First-principles data

With optB88-vdW, we obtain for alpha-hafnium (remark: doubtful) a mean Fermi velocity of 3.617 10⁵ m/s.